Computed values

| Compound | Case | Functional | Remark | Result |
|---|---|---|---|---|
| an O vacancy near the interface of amorphous HfO2 on amorphous In3GaZn2O8 | 2.0 Å into the amorphous HfO2 from interface 1, total charge +2, reaction: H in the O vacancy + H on a nearby anion → the vacancy + H2 | r2SCAN + transition-state theory with a kT/h prefactor | one path at one site in one model; not checked against measurements | log₁₀ of the forward reaction rate (s⁻¹) including zero-point energy at 125 °C 7.7; log₁₀ of the forward reaction rate (s⁻¹) including zero-point energy at 400 °C 10.1; log10(k_rev/s⁻¹) with zero-point energy correction at 125 °C 10.2; log10(k_rev/s⁻¹) with zero-point energy correction at 400 °C 11.5 |
| free-standing (111) slab of monoclinic (P21/c) ZrO2 with 5 cation layers | at -3% biaxial strain, bare | r2SCAN+rVV10 | not checked against measurements | ECoN in cation layer 1 from the surface (mean of both sides) 5.6; ECoN in cation layer 2 from the surface (mean of both sides) 6.6; ECoN in cation layer 3 from the surface (mean of both sides) 6.6 |